DFT results

- Ba3W2O9 (barium tungsten oxide) [R-3c, #167], Gd_Ba, 1/6 substitution: r2SCAN meta-GGA substitutional energy 1.53 eV
- Zn2AlNO2 [Cmc21, #36], Pb_Al, 1/6 substitution: DFT-LDA (remark: doubtful: it includes the strain energy of another functional's geometry) substitutional energy 6.60 eV
- TaSi2 (tantalum silicide) [P3212, #153], Mo_Ta, 1/9 substitution: r²SCAN+rVV10 substitutional energy 0.18 eV
- Cu2ZnSnS4 [Pmn21], Br substituting for S (site 1 of 3), 1 in 16: SevenNet-0 (machine-learned potential) substitutional energy 0.11 eV